compound, symmetry, case, theory, remark, result
amorphous oxide with a metal composition of In:Ga:Zn = 3:2:1, -, "H atom (of a hydroxyl; nearest O at 1.000 and 1.67 Å; its O has Ga at 1.90 Å (which has 4 O), Zn at 2.00 Å (5 O)) at interstitial H (charge +1; as a hydroxyl; nearest metals Ga at 2.2 Å, Ga at 2.4 Å, Zn at 2.5 Å, In at 3.0 Å and In at 3.0 Å)", HSE06 on r2SCAN geometries, "such values missed their lab check, which had only other elements; a learned potential made the glass", quadrupole coupling C_Q of ²H 0.192 MHz; field-gradient asymmetry η 0.15
SiI2(CH3)2(ads) → SiI2CH3(ads) + CH3(ads) on Cu(111), -, -, harmonic transition-state theory on RPBE//rev-vdW-DF2, "the path may rise further; only an estimate, as no saddle converged; further bonds break past the saddle; the reactant is unbound in this method, so this means little", log10 of the forward rate constant in s⁻¹ (200 °C) -2.2; log10 of the forward rate constant in s⁻¹ (300 °C) 0.6; log10 of the forward rate constant in s⁻¹ (400 °C) 2.6
"Si(110), with one H on each top Si atom", -, "etch step (*Si)(*SiH)2Si• + FNO(g) → (*Si)(*SiH)2SiF + NO(g) (the dangling bond taking F from FNO), 1.25 nm² cell", r2SCAN+rVV10, -, zero-point correction to the adsorption energy before reaction 0.03 eV
Pbcn ZrO2 (011) slab in vacuum (7 cation layers), -, "clean slab, indexed to a 5.0 × 5.6 × 5.2 Å bulk cell", r2SCAN+rVV10, not checked against measurements; the Pbcn crystal isn't quite a minimum; it may have no barrier to the lower form; only metastable, "spacing between cation layers 1 and 2 (counted from the surface, mean of both faces) 1.857 Å; spacing between cation layers 2 and 3 (counted from the surface, mean of both faces) 1.623 Å"
alpha-Al2O3, R-3c, "complex of a hafnium-for-aluminum substitution and a hafnium-for-aluminum substitution, charge -1, spin 1/2, about Ci symmetry, nucleus: Al with 6 O at 1.84 to 2.00 Å, 2.91 Å from the atom with the most spin, mean of 2 alike", DD-PBE0 on HSE06 geometries, the isotropic part lacks core polarization, isotropic ²⁷Al hyperfine coupling a 8.63 MHz; axial ²⁷Al hyperfine coupling b (A∥ = a + 2b) 0.39 MHz
polar orthorhombic (Pca21) Hf0.5Zr0.5O2 with Ba on 3.12% of the cation sites and compensating vacancies on 1.56% of the O sites, -, "(001) epitaxial film, biaxial strain of +2%, alloy modelled by one Zr16Hf15BaO63 SQS, spatially uniform switching by oxygen transit through the metal planes, via Pbcm", PBEsol, the same calculation in r2SCAN+rVV10 missed its lab check; real films switch at far lower fields, intrinsic coercive field from the path's steepest slope (forward) 15.9 MV/cm; intrinsic coercive field from the path's steepest slope (backward) 15.8 MV/cm
W substituting for one Ni atom at a depth of 1.4 Å in Al-terminated NiAl(100), -, -, rev-vdW-DF2, this method missed its lab check on pure metals; the clean slab may be magnetic, "substitution energy (W taken from solid W, Ni returned to ferromagnetic solid Ni) 1.81 eV"
perovskite superlattice with BaTiO3 and BaSnO3 layered parallel to the (001) plane, -, "1 and 1 cation planes in turn, stress-free, space group Amm2, pseudocubic axes a ≤ b", PBEsol on r2SCAN+rVV10 geometries, this method missed its lab check, optical permittivity along a 5.08; optical permittivity along b 5.08; optical permittivity along c 5.23
α-cristobalite SiO2(101) with 4.9 single silanols per nm², -, "C atom (in C7H9O3Ru; bonded to 3 H and C) of the adsorbed product of the step O-Ru(EtCp)* + O3 → O-Ru(EtCpO3)* (earlier: Ru(EtCp)(dmpd) binds at O-H and loses dmpd as Hdmpd; dmpd = 2,4-dimethylpentadienyl), coverage 0.61 per nm²", r2SCAN ΔSCF on r2SCAN+rVV10 geometries, not checked against measurements; the product may have lower forms, "core-level C 1s binding-energy shift (relative to C bonded to 3 H and C in gaseous Ru(EtCp)(dmpd), 1.52 Å from its heavy neighbour) -0.32 eV; initial-state part of the C 1s shift (relative to C bonded to 3 H and C in gaseous Ru(EtCp)(dmpd), 1.52 Å from its heavy neighbour) 0.30 eV; final-state (screening) part of the C 1s shift (relative to C bonded to 3 H and C in gaseous Ru(EtCp)(dmpd), 1.52 Å from its heavy neighbour) -0.62 eV"
Hf-doped rocksalt ZnO with Hf on 4.17% of cation sites and charge-compensating cation vacancies on 4.17%, -, "fully relaxed Zn44Hf2O48 supercell, one special quasi-random structure", r2SCAN+rVV10, -, effective coordination number of Hf 5.7; mean bond length of Hf 2.081 Å; effective coordination number of Zn 5.9; mean bond length of Zn 2.125 Å; effective coordination number of O 5.7; mean bond length of O 2.123 Å
interstitial H near the interface of nitrided SiO2 on the polar faces of 4H-SiC, -, "0.3 Å into the amorphous SiO2 from interface 2, the C face, (000-1), of 4H-SiC against nitrided SiO2, bonded to 1 N at charge +1, bonded to 1 C at charge -1", TASK, one site in one model; includes a wider rearrangement of the stack; its rebonding leaves an atom further out short of a bond; the same calculation in HSE06 missed its lab check, transition level above valence band of 4H-SiC (+1/-1) 1.01 eV
"a 5-atom Ru cluster on hydroxylated monoclinic HfO2(-111), with 2.3 terminal OH and 2.3 bridging OH per nm²", -, lowest heaped or upright form, r2SCAN+rVV10, -, shortest Ru-Ru distance within the cluster 2.26 Å; shortest distance to a surface O atom 2.07 Å; net Bader charge on the cluster 0.28 e; net Hirshfeld spin moment on the cluster 3.9 μB; adhesion energy against the free cluster frozen in this shape (positive if bound) 5.88 eV